First-principles data

Task: estimate the r²SCAN result for TiCuIn (P63/mmc).
Answer: ρλ product along the least favorable axis 27.5 ×10⁻¹⁶ Ω m²

Q: What does r²SCAN give for α-GeTa3?
A: The ρλ product along the least favorable axis is 42.2 ×10⁻¹⁶ Ω m².

Task: estimate the r²SCAN result for hexagonal N3SnY4 (P6_3/mmc, No. 194).
Answer: ρλ product along the least favorable axis 131 ×10⁻¹⁶ Ω m²

Task: estimate the r²SCAN result for Cu3Se2S (Cc).
Answer: ρλ product along the least favorable axis 10.4 ×10⁻¹⁶ Ω m²